Simulation summary

substitutional Ga on an Hf site near the amorphous HfO2/amorphous InGaZn4O7 interface, site in the amorphous HfO2 film, 0.4 Å off interface 2, CN = 7 (O)
functional: HSE
remark: one site in one model; a metastable level; this method missed its lab check
Fermi level above the amorphous InGaZn4O7 VBM at which charge states 0 and -1 have equal formation energy: 1.13 eV
E_CBM(a-InGaZn4O7) − ε(0/-1): 1.35 eV
Fermi level above the amorphous HfO2 VBM at which charge states 0 and -1 have equal formation energy: 1.13 eV
E_CBM(a-HfO2) − ε(0/-1): 4.42 eV

defect complex of C_O and H near the interface of amorphous Al2O3 on amorphous InGaZn4O7, 1.9 Å from interface 1 on the amorphous InGaZn4O7 side
functional: HSE
remark: one site in one model; a metastable level; the passivant doesn't stay bonded at the defect; includes a wider rearrangement of the stack; this method missed its lab check
Fermi level above the amorphous InGaZn4O7 VBM at which charge states +4 and +3 have equal formation energy: 1.43 eV